Calculated properties

Ti2AlN (P63/mmc), Sb migration by the interstitial mechanism; DFT (r2SCAN); magnetic moment of Sb at the transition state 0 μB; relaxation volume ΔV_rel at the transition state 18.7 Å³; d_min(Sb-Al) at the TS 2.53 Å; d_min(Sb-Ti) at the TS 2.64 Å